Calculated properties

gaseous Cu(OAc), name: (acetato)copper by G0W0@ωB97X-D3(BJ)//ωB97X-D3(BJ) (remark: not checked against measurements) -> vertical ionization energy from occupied level 1 (counted from the HOMO, degenerate levels as one) 8.9 eV, vertical ionization energy from occupied level 2 (counted from the HOMO, degenerate levels as one) 10.0 eV, vertical ionization energy from occupied level 3 (counted from the HOMO, degenerate levels as one) 10.1 eV, vertical ionization energy from occupied level 4 (counted from the HOMO, degenerate levels as one) 10.3 eV, vertical ionization energy from occupied level 5 (counted from the HOMO, degenerate levels as one) 11.0 eV, vertical ionization energy from occupied level 6 (counted from the HOMO, degenerate levels as one) 11.2 eV